DFT results

According to r2SCAN meta-GGA, LiVO2(OH)2 (space group #4) has an E_form of -1.92 eV per atom.

According to r2SCAN meta-GGA, Ni5Ir2Al5GeSi2 (space group #160) has an E_form of -0.60 eV per atom.

According to r2SCAN+rVV10, Hg3Cd8TcTe8Se4 (space group #8) (remark: the magnetic order is undecided) has a largest local moment of 3.30 μB, a volume magnetization μ_0M of 0.00 T and an E(lowest non-FM order) − E(FM) of -13 meV per magnetic atom.

At the GGA-PBEsol level, Th2Ta2C3 (space group C2/m) shows an atomic volume of 15.4 Å³/atom.

At the r2SCAN meta-GGA level, ZnZrF6 (zinc hexafluorozirconate) (space group #148) shows an E_form of -3.48 eV per atom.

At the r2SCAN+U level, Hf2TiO6 (space group #15) shows a theoretical density of 8.49 g/cc and an energy relative to competing phases of 51 meV atom⁻¹.

According to r2SCAN meta-GGA, Ca3MgTe4 (space group #221) has a net spin moment of 0.00 μB/atom.

According to r2SCAN meta-GGA, LaNi2In2 (space group C2/m) has an atomic volume of 20.6 Å³/atom.

At the r2SCAN+D4 level, Rh2TiTe6 (space group #164) shows a computed energy gap of 0.00 eV.

According to r2SCAN meta-GGA, a (1 0 0) slab of GaAl3O6 (space group #14) has an E_surf of 0.82 J m⁻².

According to r2SCAN meta-GGA, K4BaO(CN2)2 (space group C2/m) has a bulk modulus K of 43 GPa.

According to r2SCAN meta-GGA, Al3TiMo6N12 (space group P312) has an atomic volume of 9.8 Å³/atom.

According to r2SCAN+rVV10, NaBiS2 (sodium bismuth sulfide) (space group #15) has a modulus of rigidity of 25 GPa and an elastic modulus of 60 GPa.

At the r2SCAN meta-GGA level, Gd2RuO6 (space group P-3) shows an atomic volume of 12.0 Å³/atom.

At the r2SCAN meta-GGA level, a (2 0 -1) slab of La4Nd2O9 (space group #12) (remark: 4f levels left out) shows a CBM depth below vacuum (semi-local functional) of 1.90 eV and a VBM depth below vacuum (semi-local functional) of 5.73 eV.

At the r2SCAN meta-GGA level, a (2 1 1) slab of Mg3Cu2Be (space group #227) shows an E_surf of 1.29 J m⁻².

When Cr3B2 (phase not stated) is measured, the density is 6.13 g/cm³ (pycnometry). At the r2SCAN meta-GGA level, Cr3B2 (space group #127) shows a theoretical density of 6.64 g/cc, an energy relative to competing phases of 34 meV atom⁻¹, an atomisation energy per atom of 4.87 eV per atom and a DOS(E_F) of 0.66 per eV per atom.

At the r2SCAN meta-GGA level, a (3 3 1) slab of FeIrSn (space group #216) shows an E_surf of 1.57 J m⁻².

According to r2SCAN meta-GGA, Ni16Ge14BAs (space group #6) has a theoretical density of 8.11 g/cc, an energy relative to competing phases of 42 meV atom⁻¹, an atomisation energy per atom of 4.53 eV per atom and a DOS(E_F) of 0.31 per eV per atom.

According to r2SCAN meta-GGA, Ti3Au2Al4 (space group #139) has an E_form of -0.39 eV per atom.

According to r2SCAN+rVV10, Y3ThN4 (space group R-3m) has a bulk modulus K of 171 GPa.

At the HSE06 hybrid DFT level, CdSi12O24 (space group #6) shows a computed energy gap of 3.86 eV.

At the r2SCAN meta-GGA level, Lu3HfV4O12 (space group P21/m) shows a largest local moment of 1.72 μB, a volume magnetization μ_0M of 0.48 T, an absolute DOS spin polarization at E_F of 100 % and an E(lowest non-FM order) − E(FM) of 11 meV per magnetic atom.

At the r2SCAN meta-GGA level, Sc7Ge2B10Bi (space group #156) shows a bulk modulus K of 124 GPa.

According to r2SCAN meta-GGA, interstitial C in Zr4Ta2Pd16Ga7 (space group P4/mmm) has a binding energy for single-C insertion of 2.22 eV, a ΔV_rel(C_i) of 1.5 Å3 and a change in total cell magnetisation on addition of one carbon atom of 0.00 μB.

According to r2SCAN meta-GGA, Li4TeO5 (space group P-1) has a theoretical density of 4.30 g/cc, an energy relative to competing phases of -47 meV atom⁻¹ and an atomisation energy per atom of 4.19 eV per atom.

At the r2SCAN meta-GGA level, TcSi2CN3 (space group #62) shows an E_form of -0.68 eV per atom.

According to r2SCAN+U, scaled to measurement, Cd2B2O5 (cadmium pyroborate) (space group #2) has an E_em(Mn²⁺) from r²SCAN+U of 2.00 eV.

At the r2SCAN meta-GGA level, a (1 1 2) slab of Pt3Ge (space group #140) shows a work function Φ of 5.09 eV.

According to r2SCAN meta-GGA, Fe3GaGe2 (space group P6/mmm) has an atomic volume of 14.5 Å³/atom.

At the r2SCAN+rVV10 level, AgMg3GaTe5 (space group #4) shows an atomic volume of 32.1 Å³/atom.

According to r2SCAN meta-GGA, Mn4SiSe8 (space group #216) has a largest local moment of 3.87 μB, a volume magnetization μ_0M of 0.65 T, an absolute DOS spin polarization at E_F of 90 % and an E(lowest non-FM order) − E(FM) of 32.9 meV per magnetic atom.